CoNiSi4 (cobalt nickel silicide) (#166), neutral O interstitial defect, 24-atom cell, from the pure elements; PBEsol (remark: doubtful); formation energy -0.4 eV
Hf3Si3N8 (#146), neutral H interstitial defect, 28-atom cell, from the pure elements; r²SCAN (remark: doubtful: it includes the strain energy of another functional's geometry); formation energy 1.7 eV
Nb-Rh compound Nb3Rh (#223), neutral missing Rh atom, 32-atom cell, Rh-rich; PBE (remark: doubtful: it includes the strain energy of another functional's geometry); formation energy 4.2 eV
Li3Al2GaO6 (C2/m), neutral Li vacancy (site 1 of 2), 48-atom cell, from the pure elements; PBEsol; formation energy 5.0 eV
HfC (P63mc), neutral Hf vacancy (site 1 of 2), 32-atom cell, C-rich; MS2 (remark: doubtful: it includes the strain energy of another functional's geometry); formation energy 7.8 eV
Mg2InAl3O8 (magnesium indium aluminum oxide) (#8), neutral missing O atom (site 7 of 8), 56-atom cell, from the pure elements; r²SCAN; formation energy 6.8 eV
Pt3TiSSe7 (#6), neutral Ti-on-Se antisite defect (site 7 of 7), 24-atom cell, from the pure elements; r2SCAN+rVV10 (remark: doubtful: it includes the strain energy of another functional's geometry); formation energy 0.6 eV
cubic InAs (#216), neutral missing As atom, 32-atom cell, As-rich; MACE-MPA-0+D3(BJ) (machine-learned potential); formation energy 1.6 eV
2H-MoTe2 (#194), neutral missing Te atom, 24-atom cell, Mo-rich; MACE-MPA-0 (machine-learned potential) (remark: doubtful: it includes the strain energy of another functional's geometry); formation energy 1.8 eV
LiCl (lithium chloride) (#71), neutral interstitial Cl, under +1.6% of biaxial strain in the (110) plane, 32-atom cell, Cl-rich; SevenNet-l3i5 (machine-learned potential); formation energy 2.4 eV
Cd7S5Te2 (#160), neutral missing S atom (site 2 of 5), 42-atom cell, from the pure elements; PBE+D3(BJ) (remark: doubtful: it includes the strain energy of another functional's geometry); formation energy 2.1 eV
RbLi2CaSe4 (rubidium lithium calcium selenide) (#8), neutral interstitial Rb, 32-atom cell, from the pure elements; PET-OMAD-S (machine-learned potential); formation energy 0.2 eV